First-principles data

r²SCAN predicts that Hf2AlB6 (P6/mmm, #191) has an average interband ε₂ between 800 and 2500 nm of 14.
r²SCAN gives RuRhIn2 (P4/mmm, #123) an average interband ε₂ between 800 and 2500 nm of 19.
r²SCAN predicts that ZrTaAs (Pnma, #62) has an average interband ε₂ between 800 and 2500 nm of 37.
r²SCAN gives Ca4HgCdPb2 (R-3m, #166) an average interband ε₂ between 800 and 2500 nm of 53.
r²SCAN gives VWCo6 (P-6m2, #187) an average interband ε₂ between 800 and 2500 nm of 47.
r²SCAN gives Sr2Ru2Ge2N (C2/m) an average interband ε₂ between 800 and 2500 nm of 21.
r²SCAN predicts that Mg4AuGe (P4/mmm, #123) has an average interband ε₂ between 800 and 2500 nm of 27.
r2SCAN+rVV10 predicts that GaNb2Te4 (C2/m, #12) has an average interband ε₂ between 800 and 2500 nm of 14.